Calculated properties

At the r2SCAN on HSE06 geometries level, Sr on Hf's site next to interstitial H in HfZrO4 (space group Pc) (polar orthorhombic phase, Hf and Zr in alternate (001) planes, charge 0, spin 1/2, about C1 symmetry, nucleus: O with 1 O at 2.08 Å, 1 Hf at 2.09 Å, 1 Zr at 2.10 Å and 1 Sr at 2.32 Å, with the most spin) (remark: this charge is never the stable one; in a test radical the isotropic part was over 25% off the all-electron value) shows a ¹⁷O Fermi contact term of -86.4 MHz and an anisotropic ¹⁷O hyperfine coupling constant b (A∥ = a + 2b) of -91.2 MHz.
At the hybrid DFT (HSE06) level, Mn on Ge's site in rutile GeO2 (space group P42/mnm) (charge -1, spin 2, about D2h symmetry, nucleus: O with 3 Ge at 1.84 to 1.90 Å, 4.4 Å from the atom with the most spin, mean of 2 alike) shows a ¹⁷O Fermi contact term of -2.83 MHz, an anisotropic ¹⁷O hyperfine coupling constant b (A∥ = a + 2b) of -0.23 MHz, an oxygen-17 quadrupole coupling constant (QCC) of 7.57 MHz, a ηQ of 0.07, a Voronoi atomic spin population ρ of 0.004 electrons and a net s-electron spin within the atom's projector augmented-wave sphere of 0.001 electrons.
At the hybrid DFT (HSE06) level, an O–Zr defect pair (O_i–Zr_Hf) in monoclinic HfO2 (space group P21/c) (charge +1, spin 1/2, about C1 symmetry, nucleus: O with 1 O at 1.37 Å, 2 Hf at 2.17 to 2.34 Å and 1 Zr at 2.29 Å, 1.37 Å from the atom with the most spin) (remark: this charge is never the stable one) shows a ¹⁷O Fermi contact term of -18.3 MHz, an anisotropic ¹⁷O hyperfine coupling constant b (A∥ = a + 2b) of -29.7 MHz, an oxygen-17 quadrupole coupling constant (QCC) of -15.7 MHz, a ηQ of 0.24, a Voronoi atomic spin population ρ of 0.143 electrons and a net s-electron spin within the atom's projector augmented-wave sphere of 0.003 electrons.
According to DD-PBE0 on HSE06 geometries, a F–C defect pair (F_O–C_Al) in corundum (Al2O3) (charge +1, spin 1/2, about C1 symmetry, nucleus: O with 1 C at 1.39 Å and 3 Al at 1.97 to 2.16 Å, 1.39 Å from the atom with the most spin) has a ¹⁷O Fermi contact term of -16.0 MHz, an anisotropic ¹⁷O hyperfine coupling constant b (A∥ = a + 2b) of -14.0 MHz, an oxygen-17 quadrupole coupling constant (QCC) of -9.22 MHz and a Voronoi atomic spin population ρ of 0.067 electrons.
At the r2SCAN on HSE06 geometries level, S on O's site next to Sn on Si's site in α-quartz SiO2 (space group P3221) (charge -1, spin 1/2, about C1 symmetry, nucleus: O with 1 Si at 1.57 Å and 1 Sn at 2.00 Å, 2.0 Å from the atom with the most spin) (remark: in a test radical the isotropic part was over 25% off the all-electron value) shows a ¹⁷O Fermi contact term of -16.0 MHz and an anisotropic ¹⁷O hyperfine coupling constant b (A∥ = a + 2b) of -1.52 MHz.
At the r2SCAN on HSE06 geometries level, a Sc–Al defect pair (Sc_Zr–Al_Zr) in monoclinic ZrO2 (charge -1, spin 1/2, about C1 symmetry, nucleus: O with 1 Al at 2.05 Å, 1 Zr at 2.31 Å and 1 Sc at 2.37 Å, with the most spin) (remark: this charge is never the stable one; in a test radical the isotropic part was over 25% off the all-electron value) shows a ¹⁷O Fermi contact term of -98.8 MHz and an anisotropic ¹⁷O hyperfine coupling constant b (A∥ = a + 2b) of -123 MHz.
At the r2SCAN on HSE06 geometries level, a vacancy–N defect pair (v_O–N_O) in MgO (charge +2, spin 1/2, about C2 symmetry, nucleus: O with 6 Mg at 2.09 to 2.12 Å, 3.02 Å from the atom with the most spin, mean of 2 alike) (remark: in a test radical the isotropic part was over 25% off the all-electron value) shows a ¹⁷O Fermi contact term of -4.42 MHz and an anisotropic ¹⁷O hyperfine coupling constant b (A∥ = a + 2b) of -3.83 MHz.